When Ru3Pt [Imm2] is calculated with r2SCAN (remark: doubtful: it includes the strain energy of another functional's geometry), the alloy formation energy referenced to the P63/mmc phases of ruthenium and platinum is 48.56 meV atom⁻¹.